First-principles data

Compound & Case & Theory & Remark & ²⁹Si isotropic hf coupling (A$_{xx}$ + A$_{yy}$ + A$_{zz}$)/3 [MHz] & Anisotropic ²⁹Si hyperfine constant b (A∥ = a + 2b) [MHz] \\
\hline
elemental silicon & boron–carbon defect pair ($\mathrm{B_{Si}}$–$\mathrm{C_{i}}$), charge 0, spin 1/2, about C2v symmetry, nucleus: Si with 4 Si at 2.34 to 2.36 Å, 6.57 Å from the atom with the most spin, mean of 4 alike & r²SCAN on HSE06 geometries & rough, as it's sensitive to the k-mesh; the isotropic part lacks core polarization & -5.90 & -0.42 \\